Computed values

With r2SCAN + T-matrix and Boltzmann transport, we obtain for the Co interstitial in w-aluminum nitride (charge -1, no free-carrier scattering, 1e20 defects/cm³) (remark: this method missed its lab check on dopants that give free carriers; the defect's scattering is probably a little low) a κL (⊥ c, 300 K) of 136 W m-1 K-1 and a lattice thermal conductivity along the c axis at 300 K of 135 W m-1 K-1.
Calculations on the Fe interstitial in monoclinic gallium(III) oxide (charge +3, 5 unpaired electrons, no free-carrier scattering, 1e20 defects/cm³, averaged over directions) with PBEsol (partly with r2SCAN force constants) + T-matrix and Boltzmann transport (remark: the same calculation in r2SCAN missed its lab check on dopants that give free carriers; the defect's scattering is probably a little low; leaves out scattering by the defect's spin or reorientation; rough, as a distortion around the defect is nearly unstable) yield a LTC at 300 K with the defect modelled as massless and altering only the interatomic force constants of 11.0 W m-1 K-1.
Calculations on the B interstitial in rhombohedral indium gallium zinc oxide (R3m, #160) (ordered model, charge +3, no free-carrier scattering, 1e20 defects/cm³, averaged over directions) with PBEsol (partly with r2SCAN force constants) + T-matrix and Boltzmann transport (remark: the same calculation in r2SCAN missed its lab check on dopants that give free carriers; the defect's scattering is probably a little low; the real, disordered material conducts heat much less well) yield a LTC at 300 K with the defect modelled as massless and altering only the interatomic force constants of 12.9 W m-1 K-1.
Calculations on a Co-on-Ga substitution in alpha-gallium(III) nitride (charge +2, no free-carrier scattering, 1e20 defects/cm³, averaged over directions) with HSE06 (partly with r2SCAN force constants) + T-matrix and Boltzmann transport (remark: the same calculation in r2SCAN missed its lab check on dopants that give free carriers; the defect's scattering is probably a little low; the change in the bonds probably reaches beyond the atoms calculated; from a small supercell, whose images affect the defect strongly) yield a LTC at 300 K with the defect modelled solely by changes in interatomic force constants of 162 W m-1 K-1.
With HSE06 (partly with r2SCAN force constants) + T-matrix and Boltzmann transport, we obtain for the Pd interstitial in diamond cubic silicon (neutral, 1e20 defects/cm³) (remark: the same calculation in r2SCAN missed its lab check; rough, as an atom is too loosely held to be harmonic) a lattice thermal conductivity at 300 K with a boundary scattering length of 20 nm of 14.1 W m-1 K-1, a lattice thermal conductivity at 300 K with a boundary scattering length of 100 nm of 28.8 W m-1 K-1 and a lattice thermal conductivity at 300 K with a boundary scattering length of 1000 nm of 45.5 W m-1 K-1.
With PBEsol (partly with r2SCAN force constants) + T-matrix and Boltzmann transport, we obtain for Re on Si's site in 3C-SiC (F-43m) (charge +1, 2 unpaired electrons, no free-carrier scattering, 1e20 defects/cm³) (remark: the same calculation in r2SCAN missed its lab check on dopants that give free carriers; the defect's scattering is probably a little low; leaves out scattering by the defect's spin or reorientation) a lattice thermal conductivity at 300 K with a boundary scattering length of 20 nm of 29.5 W m-1 K-1, a lattice thermal conductivity at 300 K with a boundary scattering length of 100 nm of 63.5 W m-1 K-1 and a lattice thermal conductivity at 300 K with a boundary scattering length of 1000 nm of 95.9 W m-1 K-1.
Calculations on the W interstitial in cubic boron arsenide (neutral, 1e20 defects/cm³) with r2SCAN + T-matrix and Boltzmann transport (remark: this method missed its lab check; rough, as a distortion around the defect is nearly unstable) yield a lattice thermal conductivity at 300 K with a boundary scattering length of 20 nm of 13.0 W m-1 K-1, a lattice thermal conductivity at 300 K with a boundary scattering length of 100 nm of 23.7 W m-1 K-1 and a lattice thermal conductivity at 300 K with a boundary scattering length of 1000 nm of 34.8 W m-1 K-1.
With HSE06 (partly with r2SCAN force constants) + T-matrix and Boltzmann transport, we obtain for the Cu interstitial in diamond (carbon) (charge -2, 1 unpaired electron, no free-carrier scattering) (remark: the same calculation in r2SCAN missed its lab check on dopants that give free carriers; leaves out scattering by the defect's spin or reorientation; from a small supercell, whose images affect the defect strongly) a κph (T = 300 K, n_def = 1 × 10¹⁷ cm⁻³) of 2570 W m-1 K-1, a phonon thermal conductivity at 300 K and a defect density of 1 × 10¹⁸ cm⁻³ of 2300 W m-1 K-1, a κ_lat(300 K) at a defect concentration of 1×10¹⁹ cm⁻³ of 1310 W m-1 K-1 and a lattice thermal conductivity at 300 K for a defect concentration of 1 × 10²⁰ cm⁻³ of 372 W m-1 K-1.
With PBEsol (partly with r2SCAN force constants) + T-matrix and Boltzmann transport, we obtain for a vacant Zn lattice site in sphalerite zinc(II) selenide (charge -2, no free-carrier scattering, 1e20 defects/cm³) (remark: the same calculation in r2SCAN missed its lab check on dopants that give free carriers; the defect's scattering is probably a little low; a lower structure may have been missed; this charge state may not be the stable one) a lattice thermal conductivity at 300 K with a boundary scattering length of 20 nm of 2.91 W m-1 K-1, a lattice thermal conductivity at 300 K with a boundary scattering length of 100 nm of 4.98 W m-1 K-1 and a lattice thermal conductivity at 300 K with a boundary scattering length of 1000 nm of 8.05 W m-1 K-1.